First-principles data

r²SCAN run on NaCl-type cesium iodide(001) surface, d_slab = 15.3 Å (remark: doubtful: it includes the strain energy of another functional's geometry) finished: specific surface energy = 0.1 J m-2
PBE+D3(BJ) run on NbSTe [R3m], two-dimensional structure, 4 ML finished: energy of cleavage = 0.6 J m-2
GGA-PBEsol run on TiTaC(110) surface [Imma], d_slab = 4.3 Å finished: work function = 4.1 eV
AM05 run on ZrNbO4 [P-4m2], neutral antisite niobium on the zirconium sublattice (NbZr), 24-atom supercell, referenced to the pure elements (remark: doubtful: it includes the strain energy of another functional's geometry) finished: formation energy E_f = 3.6 eV
HSE06@PBE run on GeSiO4 [C2221], (110) surface, 15.2 Å film finished: E_vac − E_VBM = 9.6 eV
r²SCAN run on Zr2Ni(101) surface [I4/mcm], d_slab = 6.0 Å finished: work function = 3.5 eV
GGA-PBE run on cadmium telluride (CdTe), (110)-oriented surface, d_slab = 9.2 Å finished: calculated electronic band gap = 1.5 eV; vs measured: bulk CdTe (sphalerite, F-43m): band gap = 1.5 eV (at Γ)
GGA-PBE run on Mg4ZnO5 [R-3m], substitutional lithium on the magnesium site (LiMg) (site 2 of 2), on 1 of 16 sublattice sites finished: calculated largest gap near E_F = 3.303 eV, calculated HOMO-LUMO energy gap ΔE_HL = 0.000 eV
GGA-PBE run on RbNaH2 [P4/mmm], substitutional cesium on the rubidium site (CsRb), on 1 of 8 sublattice sites finished: calculated largest gap near E_F = 1.918 eV, calculated HOMO-LUMO energy gap ΔE_HL = 1.918 eV
GGA-PBEsol run on WRe2S3Se3, two-dimensional structure finished: calculated electronic band gap = 0.2 eV
GGA-PBEsol run on Na4MgCdCl8 [P2/m] finished: calculated density = 2.697 g/cm^3, average nearest-neighbour interatomic distance = 2.617 Å, length of lattice vector a = 6.936 Å, b lattice parameter = 3.851 Å, lattice constant c = 11.81 Å, cell angle beta (conventional cell) = 90.46 degrees
HSE06@PBE run on 1T-hafnium diselenide, two-dimensional structure, 3 ML finished: calculated electronic band gap = 1.2 eV; vs measured: HfSe2 (P-3m1): band gap = 1.13 eV (n-type)
PBE+D3(BJ) run on NbWSe2S2 [Pm] finished: ΔH_mix relative to NbWS4 (Pm) and NbWSe4 (Pm) = 2.881 meV per atom
GGA-PBE run on NaCl-type hafnium monocarbide(001) surface, d_slab = 11.6 Å finished: average nearest-neighbour interatomic distance = 2.281 Å, extent of the slab's atomic coordinates along the surface normal = 9.328 Å, closest atom–atom distance = 2.228 Å
HSE06@PBE run on alpha-lithium metaaluminate(11-20) surface [R-3m], d_slab = 5.6 Å finished: calculated direct band gap = 5.136 eV
LDA run on Hf3Ni2Si3 [Cmcm] (remark: doubtful: it includes the strain energy of another functional's geometry) finished: ΔH_f = -0.9 eV atom⁻¹
GGA-PBE run on Li2TaNbO6 [R3] finished: static k value = 41
MACE-MPA-0 (machine-learned potential) run on SrPbTiSnO6 [F-43m] finished: highest zone-center phonon frequency of the computed cell = 743.6 cm-1
r²SCAN run on ScGaN2(11-20) surface [P3m1], d_slab = 10.1 Å finished: E_vac − E_VBM = 4.5 eV
r²SCAN run on Mg2Cd2CaZnO6 [Cm] finished: avg. distance from Zn to its 4 NNs = 2.011 Å, avg. distance from Ca to its 4 NNs = 2.203 Å
r2SCAN+D3(BJ) run on K2RbAu3Sb2 [R3m] finished: ΔH_mix relative to Rb3Au3Sb2 (R-3m) and K3Au3Sb2 (R-3m) = 13.01 meV per atom
rSCAN run on NbMoGe2Si2 [Pm] finished: DOS near E_F (about ±0.4 eV) = 0.314 states/eV per atom
GGA-PBE run on IrCo [P63/mmc] (remark: not the ground state) finished: length of lattice vector a = 2.668 Å, lattice constant c = 8.390 Å, calculated density = 16.13 g/cm^3, average nearest-neighbour interatomic distance = 2.602 Å, closest atom–atom distance = 2.602 Å
GGA-PBE run on GeSi7 [P-4m2], neutral Ge interstitial, under -3% of biaxial strain in the (001) plane, 32-atom cell, Si-rich finished: formation energy E_f = 3.4 eV
r²SCAN run on titania (TiO2) [P3121] finished: length of lattice vector a = 5.710 Å, lattice constant c = 6.273 Å, calculated density = 2.247 g/cm^3, average nearest-neighbour interatomic distance = 1.808 Å, closest atom–atom distance = 1.808 Å; vs measured: TiO2 (rutile, P42/mnm): density = 4.25 g/cm³ (synthetic)
GGA-PBE run on trigonal Te [P3121], (10-11) surface, 9.5 Å film finished: average nearest-neighbour interatomic distance = 2.874 Å, extent of the slab's atomic coordinates along the surface normal = 6.227 Å, closest atom–atom distance = 2.850 Å
rev-vdW-DF2 run on GeTiO3 [R-3] finished: reciprocal of the direction-averaged inverse hole effective mass = 0.577 mₑ
LDA run on InGa3Sb4 [R3m], (11-20) surface, 8.9 Å film finished: E_vac − E_VBM = 4.7 eV
GGA-PBE run on In4AlAs5 [Cm], neutral antisite arsenic on the indium sublattice (AsIn) (site 3 of 4), 30-atom supercell, referenced to the pure elements finished: formation energy E_f = 1.5 eV
GGA-PBEsol run on Mn2NiO3(10-10) surface [P-3m1], d_slab = 5.3 Å finished: work function = 4.6 eV
HSE06@PBE run on tantalum(V) oxide (Ta2O5) [C2/m], (001)-oriented surface, d_slab = 3.4 Å finished: calculated electronic band gap = 2.8 eV; vs measured: Ta2O5 (phase not stated): band gap = 4.0 eV (n-type)
r²SCAN run on LuBa2Cu3O6 [P4/mmm], (101) surface, 7.2 Å film finished: average nearest-neighbour interatomic distance = 2.013 Å, extent of the slab's atomic coordinates along the surface normal = 5.968 Å, closest atom–atom distance = 1.783 Å